Computed values

r²SCAN+D3(BJ) predicts that the (110) face of Al₂Zn₂Ca (space group #129) (4.1 Å slab) has a γ_surf of 1.23 J/m².
MACE-MPA-0 (machine-learned potential) predicts that the (100) surface of TaWMo (space group Fmm2) (4.8 Å film) has a γ_surf of 3.51 J/m².